Calculated properties

Calculations on a Hf₄PdRh(010) slab (Cmmm) (10.5 Å slab) with r²SCAN yield a mean distance to the nearest neighbour of 2.759 Å, a distance between the film's outermost nuclei of 8.439 Å and a shortest distance between two atoms of 2.670 Å.
With B3PW91, we obtain for Hf₃S₇Se₃Sn₂ (P3m1) a calculated widest gap near the Fermi level of 1.576 eV and a calculated gap between filled and empty levels of 1.576 eV.
With HSE, we obtain for the (010) surface of SiGe (P21/m) (5.9 Å film, hydrogen-capped) an electron affinity of 2.94 eV.
With GGA-PBEsol, we obtain for a neutral Cu antisite on the Ni site in Cu₂NiSi (I4̄m2) (32-atom supercell, referenced to the pure elements) a defect formation energy of 0.56 eV.
With HSE, we obtain for a K₂PbSSe(010) slab (P2₁/m) (10.8 Å slab) a calculated smallest direct gap of 2.167 eV.
Calculations on a freestanding sheet of GaIn₃Se₂Te₂ (Pm) (1-layer) with HSE06+D3 yield a cleavage energy of 0.17 J/m².
Calculations on a Ga₃Ge₂NiSc₃(101̄0) slab (P6̄2m) (22.9 Å slab) with HSEsol yield a density of states within about 0.2 eV of the Fermi level of 0.326 states/eV per atom.
With GGA-PBEsol, we obtain for the (100) surface of Ir5Co4 (I4/mmm) (7.8 Å film) (remark: not the ground state) a work function of 4.72 eV.
Calculations on the (100) surface of La2ScTe2S2 (I4/mmm) (7.2 Å film) with r²SCAN yield a mean distance to the nearest neighbour of 2.741 Å, a distance between the film's outermost nuclei of 5.202 Å and a shortest distance between two atoms of 2.407 Å.
With HSE, we obtain for an In₂N₃Sc(010) slab (Immm) (9.3 Å slab) an ionization potential of 4.52 eV.
With v2-sregTM, we obtain for a C₄HfMoZr₂(010) slab (C2/m) (6.4 Å slab) a work function of 3.68 eV.
Calculations on a neutral Te monovacancy (site 2 of 2) in Se₄Ta₂Te₂W (P3m1) (36-atom supercell, referenced to the pure elements) with vdW-DF-cx (remark: doubtful: it includes the strain energy of another functional's geometry) yield a defect formation energy of 2.34 eV.
With r²SCAN, we obtain for BaN₄Sn₂Sr (I4̄) a volume of 17.8 Å³ per atom.
Calculations on CuLa₄Zn (P4/mmm) with HSE (remark: doubtful: it includes the strain energy of another functional's geometry) yield an energy of formation of -0.16 eV per atom.
With HSE, we obtain for S₄Se₃TeZn₈ (Pmm2) a calculated widest gap near the Fermi level of 1.941 eV and a calculated gap between filled and empty levels of 1.941 eV.
With SCAN+rVV10, we obtain for substitutional Pb on the Tl site in S₄TaTl₃ (I4̄3m) (1 in every 12 substituted) (remark: doubtful: it includes the strain energy of another functional's geometry) a substitution energy of 1.32 eV.
With OFR2, we obtain for Al₂C₆HfNb₇ (P3m1) a density of states within about 0.4 eV of the Fermi level of 0.255 states/eV per atom.
With MACE-MPA-0 (machine-learned potential), we obtain for a neutral As antisite on the Sb site in ordered InAs₀.₇₅Sb₀.₂₅ (I4̄2m) (32-atom supercell, referenced to the pure elements) a defect formation energy of -0.29 eV.
With vdW-DF-cx, we obtain for a RhTi₂(110) slab (I4/mmm) (10.7 Å slab) (remark: doubtful: it includes the strain energy of another functional's geometry) a surface energy of 2.60 J/m².
With r²SCAN+D3(BJ), we obtain for Al₄Ir₅Zn (P4/mmm) an energy of formation of -0.93 eV per atom.
Calculations on a MoRuV(100) slab (P4/nmm) (12.1 Å slab) with GGA-PBEsol yield a work function of 3.98 eV.
With WC, we obtain for CoNiPtSi3 (Pm) a calculated band gap of 0.00 eV.
Calculations on a Ni₂Si₂Sr(101) slab (I4/mmm) (7.5 Å slab) with r²SCAN yield a work function of 4.19 eV.
With HISS, we obtain for a neutral Se monovacancy in a sheet of HSe₂V (cell size N_atoms = 48) an ionization potential of 5.58 eV.
Calculations on an ordered LaGa₀.₈Al₀.₂(101) slab (P4/mmm) (10.9 Å slab) with HISS yield a work function of 3.22 eV.
With GGA-PBEsol, we obtain for a C₂Ge₂Si₃Sn(110) slab (Fmm2) (7.4 Å slab) a work function of 4.57 eV.
With HSEsol, we obtain for a Fe₃Mn₂Ni₂Pd₃(110) slab (P4mm) (7.6 Å slab) (remark: not the ground state; doubtful: it includes the strain energy of another functional's geometry) a surface energy of 1.75 J/m².
With r²SCAN, we obtain for Br₃ClPdTl₂ (Amm2) a lattice constant a of 4.302 Å, a lattice constant b of 10.28 Å and a lattice constant c of 10.69 Å.
Calculations on neutral Cu in an interstitial position in ordered Sn₀.₂₅Si₀.₇₅ (Cm) (40-atom supercell, Sn-rich conditions) with r²SCAN (remark: doubtful) yield a defect formation energy of 1.29 eV.
Calculations on NiTi₃ (Imm2) with BEEF-vdW yield a density of states within about 0.4 eV of the Fermi level of 1.214 states/eV per atom.
Calculations on Ba₃ClInS₄ (I4/mcm) with sX-LDA yield a calculated widest gap near the Fermi level of 3.267 eV and a calculated gap between filled and empty levels of 3.267 eV.
Calculations on BeCd₂O₃ (Cmc2₁) with HSE12 yield a calculated smallest direct gap of 2.846 eV and a hole mass (harmonic mean over directions) of 1.295 m_e.